DFT results

crystal, case, theory, remark, log10 of the ratio of the uptake rate on Mo(110) to that on Si3N4 at 250 °C, log10 of the ratio of the uptake rate on Mo(110) to that on Si3N4 at 400 °C
"bare Mo(110) vs. amorphous Si3N4, NH2 and NH densities 4.3 and 4.3 nm⁻²", "initial uptake of MoO2Cl2 after the inhibitor trichloro(propyl)silane (100 Pa; a layer with a one-molecule gap in each cell wherever it stays), p_precursor = 10 Pa", transition-state theory on r²SCAN+rVV10 (no better than guessing on published processes), "this method missed its lab check on sticking probabilities; first steps on ideal surfaces, not a film's selectivity; one patch of a glass that a learned potential made; the slab has a lower form; this approach missed its lab check on selectivity; uptake on Mo(110) may be too high; uptake on Si3N4 is rough", 8.2, 7.3